Calculated properties

When a freestanding (011)-oriented monoclinic HfO₂ (P21/c) thin film with a thickness of 8 cation layers (biaxial strain ε = -1.5%, bare surfaces) is calculated with r2SCAN+rVV10 (remark: not checked against measurements), the CN_eff (cation layer 1 from the surface, two-face average) is 5.2, the CN_eff (cation layer 2 from the surface, two-face average) is 6.1, the CN_eff (cation layer 3 from the surface, two-face average) is 6.8 and the CN_eff (cation layer 4 from the surface, two-face average) is 6.8.

When a free-standing (111) film of 5 cation layers cut from monoclinic (P21/c) ZrO2 (with 3 NH3 taken up on each face per 49 Å² cell) is calculated with r2SCAN+rVV10 (remark: not checked against measurements), the CN_eff (cation layer 1 from the surface, two-face average) is 6.3, the CN_eff (cation layer 2 from the surface, two-face average) is 6.7 and the CN_eff (cation layer 3 from the surface, two-face average) is 6.7.

When a freestanding (101)-oriented Hf₀.₅Zr₀.₅O₂ thin film 6 cation layers thick, cut from the ferroelectric orthorhombic Pca2_1 phase (polar axis: c, ordering: alternate Hf/Zr planes, positive face: F⁻ added, negative face: O → F, count on each face: 1 per 37 Å² cell) is calculated with r2SCAN+rVV10 (remark: not checked against measurements), the effective coordination number (ECN) in cation layer 1, counting from the positively polarised face is 5.1, the effective coordination number (ECN) in cation layer 2, counting from the positively polarised face is 6.6, the effective coordination number (ECN) in cation layer 3, counting from the positively polarised face is 6.8, the effective coordination number (ECN) in cation layer 4, counting from the positively polarised face is 6.7, the effective coordination number (ECN) in cation layer 5, counting from the positively polarised face is 6.6 and the effective coordination number (ECN) in cation layer 6, counting from the positively polarised face is 5.1.